| Compound | System | Theory | Remark | Result |
|---|---|---|---|---|
| glassy TiO$_{2}$ | one H2O molecule, most stable site in a single supercell, center 2.18 Å from the nearest unperturbed host atom, shortest guest–host distance d(H–O) = 1.60 Å | r2SCAN+rVV10 | not checked against measurements; a learned potential made the glass; for the intact gas, which may also react with the glass | incorporation energy E$_{inc}$ (free-gas reference, negative means bound) -0.57 eV; ΔZPE of dissolution 0.12 eV |
| In-Ga-Zn oxide (amorphous, 3:1:2 metal atomic ratio) | In atom (bonded to 5 O at 2.07 to 2.26 Å), melt-quench model no. 2, without defects | HSE06 on r2SCAN geometries | such values missed their lab check, which had only other elements; a learned potential made the glass | ¹¹⁵In quadrupolar coupling constant C_Q 241 MHz |